hexagonal sodium tantalum niobium oxide Na2TaNbO4 (P-6m2)
functional: HSE06
calculated band gap: 2.0 eV